DFT results

Cu<sub>2</sub>MoZr<sub>5</sub> [I4/mmm], same cell size and shape as Ti<sub>5</sub>MoCu<sub>2</sub> by PBEsol -> DOS within ~0.2 eV of E<sub>F</sub> 0.834 states/eV per atom